Computed values

With PET-OMat-S (machine-learned potential), we obtain for neutral interstitial selenium in Rb$_2$Ag$_2$ZrSe$_2$Te$_2$ [No. 5] (36-atom cell, from the pure elements) an energy of formation of 0.40 eV. Calculations on the neutral lanthanum vacancy in LaGaSe$_2$ [No. 26] (32-atom cell, from the pure elements) with vdW-DF2 (remark: doubtful: it includes the strain energy of another functional's geometry) yield an energy of formation of 5.26 eV. With BEEF-vdW, we obtain for the neutral sulfur vacancy (site 2 of 2) in ordered PbS$_{0.8}$Te$_{0.2}$ [No. 71] (30-atom cell, from the pure elements) (remark: doubtful: it includes the strain energy of another functional's geometry) an energy of formation of 2.20 eV. With DFT-PBEsol, we obtain for neutral antisite tellurium on the sulfur sublattice (site 2 of 5) in ordered ZnS$_{0.625}$Te$_{0.375}$ [No. 8] (32-atom cell, from the pure elements) (remark: doubtful: it relaxed to a cell whose proportions differ from the given one's by over 8%) an energy of formation of 1.11 eV. With DFT-r2SCAN, we obtain for a neutral Sc vacancy (site 3 of 3) in Sc5BiSe4 [Immm] (30-atom cell, from the pure elements) an energy of formation of 0.43 eV. With DFT-HSE06, we obtain for neutral hydrogen at an interstitial site in ScCoSn$_4$ [No. 69] (24-atom cell, from the pure elements) (remark: doubtful: it includes the strain energy of another functional's geometry) an energy of formation of 0.29 eV. With r2SCAN+SOC, we obtain for a neutral Ge vacancy (site 1 of 3) in Sr2PtZn3Ge4 [P-4m2] (30-atom cell, from the pure elements) (remark: doubtful: it includes the strain energy of another functional's geometry) an energy of formation of 0.30 eV. Calculations on the neutral platinum vacancy (site 2 of 5) in Pt$_5$Cu$_6$ [No. 1] (33-atom cell, Pt-rich) with DFT-HSE06 (remark: doubtful: it includes the strain energy of another functional's geometry) yield an energy of formation of 1.29 eV.